{"formula": "ordered MoS1.75Se0.25", "sg": "Cm", "case": "(100)-plane biaxial strain: +1.6%", "xc": "r2SCAN+D3(BJ)", "E_strain [meV atom⁻¹]": 7.589, "avg. in-plane stress (+ = tension) [GPa]": 4.267}
{"formula": "rutile magnesium fluoride", "sg": "P42/mnm", "case": "uniaxially strained by -4.5% along [100], zero transverse strain", "xc": "SevenNet-0 (machine-learned potential)", "E_strain [meV atom⁻¹]": 9.367, "σ (uniaxial, tension positive) [GPa]": -6.013}
{"formula": "MoRu3", "sg": "Imm2", "case": "+1.5% uniaxial strain along [001], other dimensions held", "xc": "PET-OMat-S (machine-learned potential)", "E_strain [meV atom⁻¹]": 4.421, "σ (uniaxial, tension positive) [GPa]": 6.456}
{"formula": "SnMgO2", "sg": "Imma", "case": "+2% biaxial strain in the (001) plane", "xc": "vdW-DF-C09", "E_strain [meV atom⁻¹]": 7.677, "avg. in-plane stress (+ = tension) [GPa]": 3.744}
{"formula": "InGa3S4", "sg": "P3m1", "case": "+3% uniaxial strain along [1-100], other dimensions held", "xc": "PBE+D3(BJ)", "E_strain [meV atom⁻¹]": 5.706, "σ (uniaxial, tension positive) [GPa]": 2.786}
{"formula": "LiBaGaF6", "sg": "P-31c", "case": "+1% uniaxial strain along [0001], other dimensions held", "xc": "GGA-PBE", "E_strain [meV atom⁻¹]": 0.099, "σ (uniaxial, tension positive) [GPa]": 0.801}
{"formula": "ordered Sn0.25Ge0.625Si0.125", "sg": "P3m1", "case": "shear strain of +2.4% between the [0001] and [11-20] directions", "xc": "MACE-MPA-0 (machine-learned potential)", "E_strain [meV atom⁻¹]": 1.229, "shear component of the stress tensor [GPa]": 0.636}
{"formula": "strontium titanate", "sg": "R3m", "case": "(11-20) plane strained biaxially by +2.25%, remaining dimensions unchanged", "xc": "PET-OMat-S+D3(BJ) (machine-learned potential)", "E_strain [meV atom⁻¹]": 11.56, "avg. in-plane stress (+ = tension) [GPa]": 6.349}
{"formula": "cubic europium titanate", "case": "(001)-plane biaxial strain: +0.5%", "xc": "SevenNet-l3i5 (machine-learned potential)", "E_strain [meV atom⁻¹]": 0.642, "avg. in-plane stress (+ = tension) [GPa]": 1.672}
{"formula": "In4GaAs3Sb2", "sg": "Cm", "case": "-1.6% biaxial strain in the (010) plane", "xc": "PET-OMAD-S+D3(BJ) (machine-learned potential)", "E_strain [meV atom⁻¹]": 4.372, "avg. in-plane stress (+ = tension) [GPa]": -1.542}
{"formula": "praseodymium titanium oxide PrTiO3", "sg": "R-3c", "case": "(0001) plane strained biaxially by +2%, remaining dimensions unchanged", "xc": "PET-OMat-S (machine-learned potential)", "E_strain [meV atom⁻¹]": 12.73, "avg. in-plane stress (+ = tension) [GPa]": 7.954}
{"formula": "magnesium oxide", "sg": "Fm-3m", "case": "(111) plane strained biaxially by +4.5%, remaining dimensions unchanged", "xc": "rigid-ion Morse (force field)", "E_strain [meV atom⁻¹]": 43.30, "avg. in-plane stress (+ = tension) [GPa]": 14.54}
{"formula": "AsGa4PSb2", "sg": "Pm", "case": "-1.2% uniaxial deformation along [100]", "xc": "GGA-PBE", "E_strain [meV atom⁻¹]": 0.741, "σ (uniaxial, tension positive) [GPa]": -0.757}
{"formula": "ordered GaSe0.5S0.5", "sg": "P63mc", "case": "(0001)-plane biaxial strain: -0.75%", "xc": "MACE-MPA-0+D3(BJ) (machine-learned potential)", "E_strain [meV atom⁻¹]": 1.134, "avg. in-plane stress (+ = tension) [GPa]": -1.050}
{"formula": "barium hafnium titanium oxide Ba3HfTi2O9", "sg": "Cm", "case": "(001)-plane biaxial strain: -1.5%", "xc": "GGA-PBEsol", "E_strain [meV atom⁻¹]": 6.739, "avg. in-plane stress (+ = tension) [GPa]": -5.514}
{"formula": "copper tin oxide CuSnO2", "case": "freestanding sheet, uniaxial ε = +1% along the shortest lattice translation", "xc": "PBE+D3(BJ)", "E_strain [meV atom⁻¹]": 0.594, "in-plane uniaxial stress (+ tensile, − compressive) [N/m]": 0.533}
{"formula": "ordered Sc0.6In0.4N", "sg": "I4/mmm", "case": "(001)-plane biaxial strain: +3%", "xc": "MACE-MPA-0+D3(BJ) (machine-learned potential)", "E_strain [meV atom⁻¹]": 23.34, "avg. in-plane stress (+ = tension) [GPa]": 9.939}
{"formula": "yttrium scandium nitride Y3Sc4N7", "sg": "C2/m", "case": "(001)-plane biaxial strain: -3.6%", "xc": "PET-OMat-S+D3(BJ) (machine-learned potential)", "E_strain [meV atom⁻¹]": 45.74, "avg. in-plane stress (+ = tension) [GPa]": -17.28}
{"formula": "CdMoO6Se", "case": "freestanding sheet, under an in-plane biaxial strain of +1%", "xc": "CHGNet 0.3.0 (machine-learned potential)", "E_strain [meV atom⁻¹]": 0.919, "mean in-plane stress (σxx + σyy)/2 (negative in compression) [N/m]": 0.951}
{"formula": "ε-iron monosilicide", "sg": "P213", "case": "-0.8% uniaxial deformation along [111]", "xc": "SevenNet-0 (machine-learned potential)", "E_strain [meV atom⁻¹]": 0.402, "σ (uniaxial, tension positive) [GPa]": -1.457}
{"formula": "L10 AuCu", "case": "(001)-plane biaxial strain: -2%", "xc": "PET-OMat-S (machine-learned potential)", "E_strain [meV atom⁻¹]": 2.083, "avg. in-plane stress (+ = tension) [GPa]": -1.381}
{"formula": "gold tin antimonide AuSn8Sb", "sg": "C222", "case": "(100)-plane biaxial strain: +4.5%", "xc": "PET-OMAD-S (machine-learned potential)", "E_strain [meV atom⁻¹]": 16.28, "avg. in-plane stress (+ = tension) [GPa]": 1.934}
{"formula": "delta-AuSn", "sg": "P63/mmc", "case": "(10-10) plane strained biaxially by +3%, remaining dimensions unchanged", "xc": "r2SCAN meta-GGA", "remark": "doubtful", "E_strain [meV atom⁻¹]": 21.92}
{"formula": "titanium orthosilicate", "sg": "Cmmm", "case": "(001)-plane biaxial strain: +1.5%", "xc": "vdW-DF-cx", "E_strain [meV atom⁻¹]": 5.582, "avg. in-plane stress (+ = tension) [GPa]": 6.265}